We ran PBEsol on HSE06 geometries on Fe replacing Ti in rutile titanium dioxide (charge +2, spin 2, about Cs symmetry, nucleus: Ti with 6 O at 1.86 to 2.08 Å, 2.98 Å from the atom with the most spin) (remark: hardly checked against measurements for such a metal) and found that its ⁴⁷Ti isotropic hyperfine coupling constant is -2.48 MHz and its A_dip(⁴⁷Ti) (A∥ = A_iso + 2A_dip) is -0.57 MHz. When Ti replacing Si adjacent to a Si vacancy in 4H-silicon carbide (4H polytype, charge -3, spin 1/2, on the hexagonal site of Si and the quasi-cubic site of Si, about C1 symmetry, nucleus: Ti with 4 C at 1.85 to 2.19 Å, part of the defect, 4.32 Å from the atom with the most spin) is calculated with HSE06 (remark: transition-metal guests' couplings missed their lab check), the ⁴⁷Ti isotropic hyperfine coupling constant is 0.11 MHz and the A_dip(⁴⁷Ti) (A∥ = A_iso + 2A_dip) is -0.19 MHz.